Computed values

| formula | space group | method | remark | result | experimental value |
|---|---|---|---|---|---|
| InGaSb2 | Cm | PET-OMAD-S (machine-learned potential) | - | Voigt–Reuss–Hill shear modulus 22.01 GPa; modulus of elasticity (Hill average) 56.60 GPa; Poisson's ratio (Voigt–Reuss–Hill average) 0.286; theoretical Vickers hardness (H_v, empirical model) 3.323 GPa | - |
| Li4PbSe2I2 | P4/mmm | PET-OMat-S (machine-learned potential) | - | Voigt–Reuss–Hill shear modulus 10.77 GPa; modulus of elasticity (Hill average) 28.00 GPa; second-order elastic constant C11 41.18 GPa; second-order elastic constant C12 18.06 GPa; second-order elastic constant C13 15.09 GPa; second-order elastic constant C33 32.74 GPa | - |
| PtCoOSe | R3m | SevenNet-l3i5 (machine-learned potential) | - | Voigt–Reuss–Hill shear modulus 28.66 GPa; modulus of elasticity (Hill average) 77.54 GPa; second-order elastic constant C11 70.73 GPa; second-order elastic constant C12 44.39 GPa; second-order elastic constant C13 74.63 GPa; second-order elastic constant C33 539.0 GPa | - |
| tetratantalum hafnium pentacarbide (HfTa4C5) | R-3m | MACE-MPA-0 (machine-learned potential) | - | Voigt–Reuss–Hill shear modulus 222.4 GPa; modulus of elasticity (Hill average) 554.4 GPa; second-order elastic constant C11 647.7 GPa; second-order elastic constant C12 208.8 GPa; second-order elastic constant C13 234.0 GPa; second-order elastic constant C33 633.1 GPa | HfTa4C5 (Fm-3m): Young's modulus = 459 GPa (ceramic, hot-pressed, 6.6% porosity) |
| Bi2Sb2S3Te3 | Cm | PET-OMat-S+D3(BJ) (machine-learned potential) | - | Voigt–Reuss–Hill shear modulus 17.65 GPa; modulus of elasticity (Hill average) 44.72 GPa; Poisson's ratio (Voigt–Reuss–Hill average) 0.267 | - |
| Y2PS | P4/mmm | AM05 | - | Voigt–Reuss–Hill shear modulus 66.27 GPa; modulus of elasticity (Hill average) 161.8 GPa | - |
| CaSc2Te2Se2 | P2/m | PET-OMat-S+D3(BJ) (machine-learned potential) | - | Voigt–Reuss–Hill shear modulus 28.28 GPa; modulus of elasticity (Hill average) 69.94 GPa; frequency of the highest optical mode at Γ in the computed cell 282.3 cm^-1; Poisson's ratio (Voigt–Reuss–Hill average) 0.236; polycrystalline longitudinal sound velocity 4.181 km s⁻¹; v_t (polycrystal) 2.457 km s⁻¹ | - |
| Co2Cu | I4/mmm | EAM (force field) | - | Voigt–Reuss–Hill shear modulus 61.53 GPa; modulus of elasticity (Hill average) 162.9 GPa; second-order elastic constant C11 266.6 GPa; second-order elastic constant C12 66.97 GPa; second-order elastic constant C13 130.7 GPa; second-order elastic constant C33 195.5 GPa | - |
| TaNbCN | Cm | MACE-MPA-0 (machine-learned potential) | - | Voigt–Reuss–Hill shear modulus 106.8 GPa; modulus of elasticity (Hill average) 287.6 GPa; Poisson's ratio (Voigt–Reuss–Hill average) 0.347; polycrystalline longitudinal sound velocity 6.437 km s⁻¹; v_t (polycrystal) 3.113 km s⁻¹; Debye temperature from elastic constants 464.2 K | - |
| In9Ga3Se9TeS2 | P31m | MACE-MPA-0+D3(BJ) (machine-learned potential) | - | Voigt–Reuss–Hill shear modulus 15.08 GPa; modulus of elasticity (Hill average) 38.15 GPa; frequency of the highest optical mode at Γ in the computed cell 285.3 cm^-1; energy of mixing ΔE_mix (reference states: In3GaSe3S and In3GaSe3Te, both in space group P3m1) -2.688 meV/atom | - |
| SnGeSi4O12 | C2 | SevenNet-l3i5 (machine-learned potential) | - | Voigt–Reuss–Hill shear modulus 28.40 GPa; modulus of elasticity (Hill average) 66.32 GPa; frequency of the highest optical mode at Γ in the computed cell 1081 cm^-1; energy of mixing ΔE_mix (reference states: GeSi2O6 and SnSi2O6, both in space group C2) 4.404 meV/atom; Poisson's ratio (Voigt–Reuss–Hill average) 0.168; polycrystalline longitudinal sound velocity 4.697 km s⁻¹ | - |
| InBP2 | R3m | MACE-MPA-0 (machine-learned potential) | - | Voigt–Reuss–Hill shear modulus 22.46 GPa; modulus of elasticity (Hill average) 61.02 GPa; second-order elastic constant C11 84.30 GPa; second-order elastic constant C12 42.13 GPa; second-order elastic constant C13 76.16 GPa; second-order elastic constant C33 180.0 GPa | - |
| InGaSc6N8 | Fmm2 | PET-MAD-S 1.6 (machine-learned potential) | - | Voigt–Reuss–Hill shear modulus 70.66 GPa; modulus of elasticity (Hill average) 184.4 GPa; frequency of the highest optical mode at Γ in the computed cell 635.6 cm^-1; energy of mixing ΔE_mix (reference states: GaSc3N4 and InSc3N4, both in space group Pmm2) -2.402 meV/atom; Poisson's ratio (Voigt–Reuss–Hill average) 0.305; polycrystalline longitudinal sound velocity 7.527 km s⁻¹ | - |
| diamond-cubic Ge | Fd-3m | DFT (LDA) | - | Voigt–Reuss–Hill shear modulus 54.53 GPa; modulus of elasticity (Hill average) 130.7 GPa; second-order elastic constant C11 126.8 GPa; second-order elastic constant C12 45.10 GPa; second-order elastic constant C44 66.19 GPa; Poisson's ratio (Voigt–Reuss–Hill average) 0.199 | shear modulus = 52 GPa (diamond cubic, 300 K, square root of c44(c11-c12)/2 from single-crystal constants), Young's modulus = 133 GPa (polycrystal, 298 K), C11 = 129.8 GPa (diamond structure, elastic wave velocity), C12 = 48.3 GPa (single crystal, 298 K), C44 = 67 GPa (cubic, single crystal, 298 K, adiabatic), Poisson's ratio = 0.28 |
| Sn2GeSiN4 | Pma2 | SevenNet-0 (machine-learned potential) | - | Voigt–Reuss–Hill shear modulus 44.59 GPa; modulus of elasticity (Hill average) 114.7 GPa; frequency of the highest optical mode at Γ in the computed cell 750.5 cm^-1; Poisson's ratio (Voigt–Reuss–Hill average) 0.286; polycrystalline longitudinal sound velocity 5.008 km s⁻¹; v_t (polycrystal) 2.742 km s⁻¹ | - |
| AlIn7Ga4As12 | P1 | PET-OMat-S (machine-learned potential) | - | Voigt–Reuss–Hill shear modulus 29.13 GPa; modulus of elasticity (Hill average) 73.65 GPa; frequency of the highest optical mode at Γ in the computed cell 321.6 cm^-1; energy of mixing ΔE_mix (reference states: In2GaAs3 and Al2GaAs3, both in space group Cm) 4.606 meV/atom | - |
| MgCuAg | Imma | EAM (force field) | - | Voigt–Reuss–Hill shear modulus 27.47 GPa; modulus of elasticity (Hill average) 74.11 GPa; frequency of the highest optical mode at Γ in the computed cell 254.5 cm^-1; Poisson's ratio (Voigt–Reuss–Hill average) 0.349; polycrystalline longitudinal sound velocity 4.370 km s⁻¹; v_t (polycrystal) 2.105 km s⁻¹ | - |
| Mo3CP2 | R32 | PET-MAD-S 1.6 (machine-learned potential) | - | Voigt–Reuss–Hill shear modulus 157.6 GPa; modulus of elasticity (Hill average) 388.3 GPa; second-order elastic constant C11 399.7 GPa; second-order elastic constant C12 106.6 GPa; second-order elastic constant C13 173.9 GPa; second-order elastic constant C33 498.5 GPa | - |
| BaFeO3 | Pm-3m | MACE-MPA-0 (machine-learned potential) | - | Voigt–Reuss–Hill shear modulus 66.26 GPa; modulus of elasticity (Hill average) 170.2 GPa; second-order elastic constant C11 197.2 GPa; second-order elastic constant C12 98.73 GPa; second-order elastic constant C44 80.81 GPa; Poisson's ratio (Voigt–Reuss–Hill average) 0.284 | - |
| Ba3Zr2SnO9 | Cmmm | rigid-ion Morse (force field) | - | Voigt–Reuss–Hill shear modulus 99.75 GPa; modulus of elasticity (Hill average) 250.4 GPa; frequency of the highest optical mode at Γ in the computed cell 855.4 cm^-1 | - |
| Hg2SeS | P-4m2 | DFT (PBE) | doubtful | Voigt–Reuss–Hill shear modulus 13.38 GPa; modulus of elasticity (Hill average) 36.64 GPa; Poisson's ratio (Voigt–Reuss–Hill average) 0.369; polycrystalline longitudinal sound velocity 2.959 km s⁻¹; v_t (polycrystal) 1.348 km s⁻¹; Debye temperature from elastic constants 147.4 K | - |
| Mg2Zn3O5 | I-4m2 | SevenNet-l3i5 (machine-learned potential) | - | Voigt–Reuss–Hill shear modulus 41.76 GPa; modulus of elasticity (Hill average) 112.7 GPa; second-order elastic constant C11 200.8 GPa; second-order elastic constant C12 62.74 GPa; second-order elastic constant C13 111.3 GPa; second-order elastic constant C33 150.6 GPa | - |
| In3GaAlP5 | R3m | GFN1-xTB (tight binding) | - | Voigt–Reuss–Hill shear modulus 29.13 GPa; modulus of elasticity (Hill average) 76.66 GPa; second-order elastic constant C11 109.8 GPa; second-order elastic constant C12 48.26 GPa; second-order elastic constant C13 45.31 GPa; second-order elastic constant C33 128.5 GPa | - |
| TiBi2AlO6 | R-3 | MACE-MPA-0 (machine-learned potential) | doubtful: the cell is unstable against strain in DFT | Voigt–Reuss–Hill shear modulus 46.75 GPa; modulus of elasticity (Hill average) 124.4 GPa; second-order elastic constant C11 205.2 GPa; second-order elastic constant C12 124.6 GPa; second-order elastic constant C13 70.11 GPa; second-order elastic constant C33 179.8 GPa | - |